Calculated properties

D011 NiAl3 | rev-vdW-DF2 | shortest Al-Al interatomic distance 2.738 angstrom | nearest Al–Ni separation 2.442 angstrom
CH2N adsorbed on Si-terminated IrSi(011) (axes b < a < c) | r²SCAN+rVV10//rev-vdW-DF2 (remark: the same calculation in rev-vdW-DF2 missed its lab check) | E_f [CH4(g)/NH3(g)/H2(g) reference] 1.67 eV
amorphous In-Ga oxide (In:Ga = 3:1), 18 Ga atoms, defect-free, quenched sample 2 | DFT (r2SCAN) (remark: not checked against measurements; a learned potential made the glass) | Ga 1s XPS binding energy shift from the all-Ga average (initial-state approximation, mean of the 12 sites coordinated to 4 O) 0.01 eV | Ga 1s XPS binding energy shift from the all-Ga average (initial-state approximation, mean of the 6 sites coordinated to 5 O) -0.03 eV
hydroxylated α-Al2O3(0001) (15.3 bridging OH/nm²), ordered monolayer of the silanetriol C11H26O4Si (O-H* + R-Si(OH)3 → O-Si(OH)2R* + H2O, R = 11-hydroxyundecyl), grafting density 5.11 molecules/nm², 1 per simulation cell | BEEF-vdW on rev-vdW-DF2 geometries (remark: this kind of calculation missed its lab check; such changes were mostly too negative; the silanes aren't cross-linked) | Φ_coated − Φ_uncoated (step in E_vac at zero band bending) 1.76 eV
one Y atom on free-standing monolayer 1H-WS2 with one W vacancy, where it lands, in a periodic sheet of 80 atoms | HSE06+rVV10 on r²SCAN+rVV10 geometries | highest occupied molecular orbital (HOMO) energy with respect to the vacuum on the atom's side of the sheet -4.64 eV | lowest unoccupied molecular orbital (LUMO) energy with respect to the vacuum on the atom's side of the sheet -3.91 eV
bare AlN(10-10), F atom (bonded to Al of the surface) of reacted SiF4 (split into F3Si (on Al and N) and F (on Al)), coverage 1.08 per nm² | PBEsol ΔSCF on r²SCAN+rVV10 geometries (remark: its lab check passed, but had no case like this; other products may be lower) | F 1s XPS peak position on a binding-energy scale zeroed at the adsorbate-free surface's vacuum level and calibrated with one measured line 689.98 eV
4-layer stack of GaS in AbbA BccB AbbA BccB stacking, stacking listed bottom to top, anions in uppercase | DFT (LDA) (remark: not checked against measurements) | van der Waals gap between the facing atomic planes of layers 1 and 2 from the bottom 3.016 angstrom | van der Waals gap between the facing atomic planes of layers 2 and 3 from the bottom 3.013 angstrom | van der Waals gap between the facing atomic planes of layers 3 and 4 from the bottom 3.017 angstrom
the gas-phase protolysis TiBr4 + HI → TiBr3I + HBr | CCSD(T)//ωB97X-D3(BJ) (remark: the same calculation in ωB97M-V missed its lab check on transition metals' reaction enthalpies) | reaction enthalpy ΔH_r (298 K) 6.6 kJ mol⁻¹
an extra Cu atom in amorphous GeSe, charge 0, mean over cells' lowest sites | DFT (r2SCAN) (remark: a learned potential made the glass; charge or spin leaves the guest in some cells; an electronic state is unsure) | q_Bader(Cu) 0.32 e | total magnetic moment 1 μ_B
clean silicon (001) surface with the 2×1 reconstruction, reaction NH3(g) → NH2* + H* (dissociative adsorption) at facing atoms of two dimer rows (bare Si and bare Si), simulation cell of area 2.36 nm² | rev-vdW-DF2//r²SCAN+rVV10 (remark: r2SCAN+rVV10 missed its lab check on barriers; the path was followed in a higher electronic state) | energy barrier relative to the adsorbed reactants 1.11 eV | E_TS relative to the separated reactants -0.39 eV | reverse activation barrier E_a,r 1.36 eV
reaction Ir(EtCp)(chd)* → Ir(cyclo[C(CHCH3)CHCHCHCH])(chd)* + H* on Ir(111) precovered with 1.2 (EtCp) per nm², 1.61 nm² cell, chd: 1,3-cyclohexadiene | harmonic transition-state theory on rev-vdW-DF2 (remark: this method missed its lab check on clean surfaces' barriers; any barrier to entering the layer is left out; may be too fast, as any rise to the separated fragments isn't counted) | log10(s_r) at 300 °C, with s_r the reactive sticking coefficient without blocking by the layer -2.1
amorphous TiO2 with 4.1 OH/nm², reaction O-H* + Hf(MeCp)2Me2 → O-Hf(MeCp)Me2* + MeCpH (Hf(MeCp)2Me2 = dimethylbis(methylcyclopentadienyl)hafnium), supercell area of 1.46 nm² | rev-vdW-DF2//r²SCAN+rVV10 (remark: not checked against measurements; one patch of a glass that a learned potential made) | overall reaction energy, separated reactants to separated products -0.52 eV
N2H4* → NH2NH* + H* on Mo(110) precovered with 8.9 Cl/nm², A = 1.12 nm² | r²SCAN+rVV10//rev-vdW-DF2 (remark: not checked against measurements; the layer rearranges into a higher form than its reference, and a lower one may exist) | ΔE_rxn (species adsorbed separately) -0.70 eV
Si (Fd-3m) with As on 1.85% of the Si sites (9.2×10²⁰ cm⁻³), periodic array of neutral dopants, at the undoped r2SCAN lattice, no spin-orbit coupling | TASK on r²SCAN geometries (remark: not checked against measurements) | carrier group velocity at the Fermi surface divided by that of the pristine host band, corrected for the array's zone folding 0.97 | Fermi-surface spectral weight of the unfolded band 94 % | As contribution to the band at the Fermi level 5.0 % | replaced-atom character of the undoped band at the Fermi surface 1.9 %
amorphous InGaZnO4 (a-InGaZnO4), O atom (neighbours Zn at 2.06 Å (which has 4 O), In at 2.08 Å (5 O), In at 2.16 Å (6 O), In at 2.41 Å (6 O)), quenched structure 1, no defects, broadening of 1 eV, energy axis shifted so the ZnO peak matches experiment | r²SCAN with half a core hole (remark: such values missed their lab check; a learned potential made the glass) | oxygen K-edge photoabsorption onset (defined by σ reaching 0.25 Mb) 531.36 eV | center of gravity of the O K-edge absorption from 528 to 548 eV 538.30 eV | energy position of peak 1 of 2 in the O K-edge X-ray absorption near-edge structure 533.5 eV | absorption peak position E_peak at the O K edge (peak 2 of 2) 539.5 eV
gaseous TiCl3(OPh)⁺, doublet, cation of: trichloro(phenoxo)titanium | ωB97X-D3(BJ) | highest Hirshfeld spin population among the chlorine atoms 0.01 | Hirshfeld spin population on the phenoxo ligand 0.97
amorphous Ga-Zn oxide (Ga:Zn = 1:5), O atom (neighbours Ga at 1.85 Å (which has 4 O), Zn at 1.97 Å (4 O), Zn at 2.00 Å (3 O), Zn at 2.41 Å (5 O); 3.09 Å from the defect) at an O vacancy (charge +1; the missing O was bonded to 4 Zn; nearest metals Zn at 1.5 Å, Zn at 2.0 Å, Zn at 2.0 Å, Zn at 2.9 Å and Zn at 3.5 Å) | LAK on r²SCAN geometries (remark: not checked against measurements; a learned potential made the glass; this form is never the stable one in HSE06) | contact hyperfine parameter for O-17 -19.2 MHz | ¹⁷O HFC tensor principal value of least magnitude -12.1 MHz | oxygen-17 principal hyperfine parameter A of intermediate magnitude -12.2 MHz | largest-magnitude principal component of the oxygen-17 hyperfine interaction -33.3 MHz
rutile TiO2 with 1 Al for Ti and 1 Ta for Ti in 8 formula units, lowest arrangement found, (101) film clamped to the lattice of IrO2, space group P1, the ideal rutile cell's axes | PBEsol on r²SCAN+rVV10 geometries (remark: this method missed its lab check; for one orientation of the dopants) | ion-clamped dielectric constant in the a direction 6.69 | ion-clamped dielectric constant along b 6.47 | high-frequency dielectric constant along c 7.52
regular Hf-O bonding site near the all-amorphous interface of HfO2 on SiO2, 2.1 Å into the amorphous HfO2 from interface 1, total charge 0, reaction: Hf-O + HF → Hf-F + H-O | RPBE + transition-state theory with a kT/h prefactor (remark: one path at one site in one model; not checked against measurements) | decadic logarithm of the forward rate constant in 1/s, corrected for zero-point energy, at 125 °C -2.9 | decadic logarithm of the forward rate constant in 1/s, corrected for zero-point energy, at 400 °C 3.8
Cl transfer from adsorbed SiCl2OH to the Mo/Si-terminated tetragonal MoSi2(110) surface to give SiClOH* and Cl* | harmonic transition-state theory on RPBE//rev-vdW-DF2 (remark: the saddle is mainly another motion than the bond's breaking) | log10 k_f(200 °C) in s⁻¹ 12.8 | log10 k_f(300 °C) in s⁻¹ 12.7 | log10 k_f(400 °C) in s⁻¹ 12.7 | log10 k_b (s⁻¹ per site, unit coverages) at 300 °C 9.2
amorphous In-Zn oxide (In:Zn = 1:3), O atom (bonded to 1 In and 2 Zn; 3.53 Å from the defect) at interstitial H (charge -1; as H on metal; nearest metals In at 2.0 Å, In at 2.1 Å, Zn at 2.4 Å, Zn at 2.6 Å and Zn at 2.7 Å) | DFT (r2SCAN) (remark: not checked against measurements; a learned potential made the glass; usually not the lowest form at this charge; without the cell's charged background, about 0.2 eV higher per unit of positive charge; with the core hole its sign may differ) | O 1s binding energy shift in the initial-state approximation, relative to the O mean in the pristine film -0.61 eV | O 1s binding energy shift in the initial-state approximation, relative to the same atom without the defect -0.12 eV
bare (110) face of tungsten, reaction [C6H13S]* + HfCl4 → Cl* + [C6H13S]HfCl3 at a full inhibitor layer of hexanethiol (bound by HexSH → C6H13S* + ½ H2; 6.1 per nm²), less one molecule per cell,, surface cell area 1.48 nm², p = 10 Pa | transition-state theory on rev-vdW-DF2//r²SCAN+rVV10 (remark: not checked against measurements; from a constrained structure, not a true saddle; the reference layer relaxed to a lower form; the top may be a constrained point on the way into the layer; with estimated vibrations) | log10 of the net rate per site in s⁻¹ at 150 °C, ignoring competing reactions -24.1 | log10 of the net rate per site in s⁻¹ at 250 °C, ignoring competing reactions -19.6 | log10 of the net rate per site in s⁻¹ at 350 °C, ignoring competing reactions -16.5
amorphous HfO2 with 6.7 OH/nm², reaction O-H* + Ti(OiPr)4 → O-Ti(OiPr)3* + iPrOH (first ligand exchange), surface supercell of 1.19 nm² | RPBE//r²SCAN+rVV10 (remark: not checked against measurements; one patch of a glass that a learned potential made) | energy of adsorption before reaction, with negative values for bound states 0.74 eV | reaction energy ΔE, separated reactants → separated products 0.28 eV | reaction energy from separated reactants to separated products, best site found 0.34 eV | energy change from separated reactants to products still adsorbed on the surface 0.71 eV | desorption energy of the gaseous product -0.43 eV
the gas-phase dissociative ionization e⁻ + Cu(vtms) → Cu + SiMe3(vinyl)⁺ + 2 e⁻, vtms: vinyltrimethylsilane | B2GP-PLYP-D3(BJ)//ωB97X-D3(BJ) (remark: not checked against measurements) | thermodynamic threshold energy at 0 K 9.56 eV
fcc Cu(111) / ≈10 Å melt-quenched a-W2B / fcc Cu(111), lowest-energy sample out of 3 small ones, listed bottom-up, close-packed directions aligned, the two leads aligned | DFT (PBEsol) (remark: the same calculation in r2SCAN missed its lab check; a learned potential made the glass; the film has reacted with the leads) | rigid work of separation at the weakest rigid cut 3.24 J/m² | relaxed work of separation at the weakest unrelaxed cut 3.20 J/m² | rigid work of separation between the lower Cu and the W2B 4.06 J/m² | rigid work of separation between the W2B and the upper Cu 3.88 J/m²
the reaction Ti(HI)NI3* → TiNI3* + HI* on N/Ti-terminated TiN(100) | optB88-vdW//rev-vdW-DF2 (remark: this method puts whole depositions too far uphill) | ΔE_rxn (species adsorbed separately) -0.13 eV
defect pyrochlore BaCeO3, cell relaxed at zero pressure | r²SCAN+rVV10 (remark: not checked against measurements; the defect-pyrochlore cell's phonons weren't tested) | relative energy (perovskite = 0) 1182.8 meV per formula unit
electron-impact cracking of SnHBr3 gas to SnHBr2⁺ + Br + 2e⁻ | r²SCAN-D4//ωB97X-D3(BJ) (remark: not checked against measurements) | thermodynamic threshold energy at 0 K 11.16 eV
gas-phase dissociative ionization e⁻ + InMe2(iPr) → InMe2 + iPr⁺ + 2 e⁻ | ωB97M-V//ωB97X-D3(BJ) (remark: not checked against measurements) | thermodynamic threshold energy at 0 K 9.53 eV
loss of H⁺ from the neutral complex [Zr(C2H4NO2)(OH)3(H2O)] to give [Zr(C2H4NO2)(OH)4]⁻ in water, ligand, in any protonation state: glycinate | ωB97M-V/C-PCM//B3LYP-D4 with no outer waters and a literature proton hydration energy (remark: the same calculation in ωB97M-V/SMD missed its lab check) | −log K_a at 25 °C 7.2
C–C scission C2(a) → 2 C(a) on the Ni(111) slab | r²SCAN+rVV10//rev-vdW-DF2 (remark: not checked against measurements) | ΔE_rxn (species adsorbed separately) 0.66 eV
β-Si3N4, B substituting for Si next to C substituting for N, charge +1, spin 1/2, on the N site with 3 Si at a mean 1.73 Å, about C1 symmetry, nucleus: B with 3 N at 1.47 to 1.50 Å, part of the defect, 2.72 Å from the atom with the most spin | DD-PBE0 on HSE06 geometries | ¹¹B isotropic HFCC -1.06 MHz | dipolar hyperfine coupling T of ¹¹B (A∥ = a_iso + 2T) 0.93 MHz | ¹¹B quadrupolar coupling constant C_Q 3.40 MHz | integrated spin magnetization in the atom's Voronoi volume 0.011 electrons